Simulation summary

Crystal	Symmetry	Case	Theory	Remark	Energy of formation [eV per atom]
Zr4GeCdC2	P-6m2	-	r2SCAN meta-GGA	-	-0.8
TaPt	Pmma, #51	-	r2SCAN+rVV10	-	-0.7
Au4Ag4Ge	I4/mmm, #139	-	DFT-LDA	doubtful: it includes the strain energy of another functional's geometry	0.0
Co3Ni5Si4	P3m1, #156	-	BEEF-vdW	doubtful: it includes the strain energy of another functional's geometry	-0.4
Ta3Ti2W3	Immm, #71	-	r2SCAN meta-GGA	-	0.0
LaPtGeSi	Cmcm, #63	-	r2SCAN meta-GGA	-	-1.1
CdCu2O3	Cmmm	-	RPA@r2SCAN	-	-0.7
Cs5CoSeO2	P4/mmm, #123	-	GGA-PBEsol	-	-1.1
ordered Sc0.5In0.25Al0.25N	P4mm, #99	-	RPA@r2SCAN	-	-1.3
In4Al2P3As3	P3m1, #156	-	HSE06 hybrid DFT	doubtful: it includes the strain energy of another functional's geometry	-0.4
Sr4PbO5	I4	-	GGA-PBEsol	-	-2.5
Ti5B6	Cmmm, #65	-	mBEEF	doubtful: it includes the strain energy of another functional's geometry	-0.9
Fe3Pt8	C2/m, #12	-	GGA-PBEsol	-	-0.2
Sr3PtAl2InSb2	Amm2, #38	-	r2SCAN meta-GGA	-	-0.8
Cd5BeS3Se3	P3m1	-	SCAN	doubtful: it includes the strain energy of another functional's geometry	-0.7
Sr2Ag2ZrSe4S	Cm, #8	-	BLYP	doubtful: it includes the strain energy of another functional's geometry	-1.4
V4WC4N	R-3m	-	HSE06 hybrid DFT	doubtful: it includes the strain energy of another functional's geometry	-0.5
ordered Ge0.5Sn0.5SSe	Cm, #8	-	rVV10	-	-0.3
Li2GeSe3	Cm, #8	-	PBEsol+D3(BJ)	doubtful: it includes the strain energy of another functional's geometry	-0.6
PdCu5P	P4/mmm, #123	-	GGA-PBEsol	-	0.0
C16Cl8N2	P-1	-	PET-OMat-S+D3(BJ) (machine-learned potential)	-	0.0
Sc2H2FBr3	P3m1, #156	-	RPA@r2SCAN	-	-1.8
Zr3PO	R-3	R-3 order with 62% unlike pairs	SevenNet-l3i5 (machine-learned potential)	-	-1.5
V3N	P-6m2, #187	-	GGA-PBEsol	-	-0.5